Calculated properties

KIn4Br5 (I4/m) by r2SCAN+rVV10 → In–Br nearest-neighbor distance 3.19 angstrom, K–Br nearest-neighbor distance 3.21 angstrom
Nb6AlTe (Pm-3) by r2SCAN meta-GGA → dNN(Nb–Nb) 2.57 angstrom, Nb–Al nearest-neighbor distance 2.91 angstrom, Nb–Te nearest-neighbor distance 2.93 angstrom
RbGeTe3 (P-1) by r2SCAN+rVV10 → Ge–Te nearest-neighbor distance 2.54 angstrom, Rb–Te nearest-neighbor distance 3.67 angstrom
Cs3Hg2CdF9 (P-3m1) by r2SCAN meta-GGA → Cd–F nearest-neighbor distance 2.22 angstrom, Hg–F nearest-neighbor distance 2.30 angstrom, Cs–F nearest-neighbor distance 3.20 angstrom
SrMnFeAs2 (I-4m2) by r2SCAN meta-GGA → Fe–As nearest-neighbor distance 2.49 angstrom, Mn–As nearest-neighbor distance 2.49 angstrom, Sr–As nearest-neighbor distance 3.34 angstrom
BaAg4Sb3 (P4/mmm) by r2SCAN+rVV10 → Ag–Sb nearest-neighbor distance 2.81 angstrom, Ba–Sb nearest-neighbor distance 3.70 angstrom
Tl2TbBiSe4 (P2/m) by r2SCAN+rVV10 → Tb–Se nearest-neighbor distance 2.88 angstrom, Bi–Se nearest-neighbor distance 2.94 angstrom, Tl–Se nearest-neighbor distance 3.24 angstrom
Pd5ZnAl6 (P2/m) by r2SCAN meta-GGA → Pd–Al nearest-neighbor distance 2.61 angstrom, Zn–Al nearest-neighbor distance 2.66 angstrom
LaZnGaAl2 (I-4m2) by r2SCAN meta-GGA → dNN(Al–Al) 2.56 angstrom, Ga–Al nearest-neighbor distance 2.59 angstrom, Zn–Al nearest-neighbor distance 2.59 angstrom, La–Al nearest-neighbor distance 3.36 angstrom
Rb4K3LiBr8 (R-3m) by r2SCAN+rVV10 → Li–Br nearest-neighbor distance 3.04 angstrom, K–Br nearest-neighbor distance 3.23 angstrom, Rb–Br nearest-neighbor distance 3.35 angstrom
yttrium selenate (R-3c) by r2SCAN meta-GGA → Se–O nearest-neighbor distance 1.63 angstrom, Y–O nearest-neighbor distance 2.22 angstrom
CaY2Au3In3 (Amm2) by r2SCAN meta-GGA → Au–In nearest-neighbor distance 2.82 angstrom, Y–Au nearest-neighbor distance 3.06 angstrom, Ca–Au nearest-neighbor distance 3.12 angstrom
Mg5Ag2Ga2 (C2/m) by r2SCAN meta-GGA → dNN(Ga–Ga) 2.62 angstrom, Mg–Ga nearest-neighbor distance 2.78 angstrom, Ag–Ga nearest-neighbor distance 2.79 angstrom, dNN(Mg–Mg) 2.95 angstrom
Cs3Na(CO3)2 (P-3m1) by r2SCAN meta-GGA → C–O nearest-neighbor distance 1.30 angstrom, Na–O nearest-neighbor distance 2.62 angstrom, Cs–O nearest-neighbor distance 3.02 angstrom
BaRh2Sn (P63/mmc) by r2SCAN meta-GGA → Rh–Sn nearest-neighbor distance 2.66 angstrom, Ba–Rh nearest-neighbor distance 3.16 angstrom
CuNiMnSe4 (Imma) by r2SCAN meta-GGA → Cu–Se nearest-neighbor distance 2.37 angstrom, Ni–Se nearest-neighbor distance 2.46 angstrom, Mn–Se nearest-neighbor distance 2.51 angstrom
PbMgIn2Br6 (R3) by r2SCAN+rVV10 → Mg–Br nearest-neighbor distance 2.65 angstrom, Pb–Br nearest-neighbor distance 2.97 angstrom, In–Br nearest-neighbor distance 3.26 angstrom
ScRh2Pt (P4/mmm) by r2SCAN meta-GGA → Rh–Pt nearest-neighbor distance 2.77 angstrom, Sc–Rh nearest-neighbor distance 2.77 angstrom
CaMg14Ti (Pm) by r2SCAN meta-GGA → dNN(Mg–Mg) 3.05 angstrom, Mg–Ti nearest-neighbor distance 3.07 angstrom, Ca–Ti nearest-neighbor distance 3.13 angstrom
C14H9BrN4O (C2/m) by r2SCAN+rVV10 → C–H nearest-neighbor distance 1.08 angstrom, C–O nearest-neighbor distance 1.22 angstrom, C–N nearest-neighbor distance 1.32 angstrom, dNN(C–C) 1.38 angstrom, C–Br nearest-neighbor distance 1.88 angstrom
Mg3Ni9GeC2 (P-3m1) by r2SCAN meta-GGA → Ni–C nearest-neighbor distance 1.83 angstrom, Ni–Ge nearest-neighbor distance 2.33 angstrom, Mg–Ni nearest-neighbor distance 2.57 angstrom
C10H4Fe2O7S (P-1) by r2SCAN+rVV10 → H–C nearest-neighbor distance 1.09 angstrom, C–O nearest-neighbor distance 1.14 angstrom, dNN(C–C) 1.41 angstrom, Fe–C nearest-neighbor distance 1.75 angstrom, C–S nearest-neighbor distance 1.83 angstrom
Ca8IrPt2 (Cm) by r2SCAN meta-GGA → Ca–Pt nearest-neighbor distance 2.85 angstrom, Ca–Ir nearest-neighbor distance 2.92 angstrom
thiospinel CuFeRh4S8 by r2SCAN meta-GGA → Fe–S nearest-neighbor distance 2.28 angstrom, Cu–S nearest-neighbor distance 2.31 angstrom, Rh–S nearest-neighbor distance 2.35 angstrom
Ba2AgO2Cl2 (I4/mmm) by r2SCAN meta-GGA → Ag–O nearest-neighbor distance 2.15 angstrom, Ba–O nearest-neighbor distance 2.81 angstrom, Ag–Cl nearest-neighbor distance 3.03 angstrom
NbVAl (Imma) by r2SCAN meta-GGA → dNN(V–V) 2.46 angstrom, V–Al nearest-neighbor distance 2.57 angstrom, Nb–Al nearest-neighbor distance 2.94 angstrom
LaAgGa2Al (I-4m2) by r2SCAN meta-GGA → dNN(Ga–Ga) 2.49 angstrom, Ag–Ga nearest-neighbor distance 2.63 angstrom, Ga–Al nearest-neighbor distance 2.63 angstrom, La–Ga nearest-neighbor distance 3.29 angstrom
C13H8ClNO3 (P-1) by r2SCAN+rVV10 → C–H nearest-neighbor distance 1.08 angstrom, O–N nearest-neighbor distance 1.23 angstrom, C–O nearest-neighbor distance 1.35 angstrom, dNN(C–C) 1.38 angstrom, C–Cl nearest-neighbor distance 1.73 angstrom
Y2Zn2Sn (Cmmm) by r2SCAN meta-GGA → dNN(Zn–Zn) 2.54 angstrom, Zn–Sn nearest-neighbor distance 2.83 angstrom, Y–Zn nearest-neighbor distance 2.98 angstrom
NiPtS4 (C2/m) by r2SCAN+rVV10 → Ni–S nearest-neighbor distance 2.26 angstrom, Pt–S nearest-neighbor distance 2.37 angstrom
Sc5CSe4 (I4/mmm) by r2SCAN meta-GGA → Sc–C nearest-neighbor distance 2.14 angstrom, Sc–Se nearest-neighbor distance 2.67 angstrom
NiPd3Cu2 (Cmmm) by r2SCAN meta-GGA → Ni–Pd nearest-neighbor distance 2.56 angstrom, Pd–Cu nearest-neighbor distance 2.57 angstrom